We ran r²SCAN+rVV10 on a neutral Ni vacancy (site 1 of 4) in Ca3LaNi8 (No. 160) (relative to the pure elements, supercell of 36 atoms) and found that its formation energy is 1.38 eV.
We ran BEEF-vdW on neutral In on the Ag site (site 1 of 2) in Ag2In (No. 62) (24-atom supercell, Ag-rich conditions) (remark: doubtful: it includes the strain energy of another functional's geometry) and found that its formation energy is 0.68 eV.
We ran r²SCAN+SOC on neutral As on the Mo site (site 3 of 3) in WMo3P6As2 (No. 8) (relative to the pure elements, supercell of 36 atoms) (remark: doubtful: it includes the strain energy of another functional's geometry) and found that its formation energy is 4.08 eV.
When a neutral Pt vacancy (5-fold site) in Ca2Pt3AlGe4 (No. 115) (relative to the pure elements, supercell of 30 atoms) is calculated with MACE-MPA-0 (machine-learned potential), the formation energy is 1.45 eV.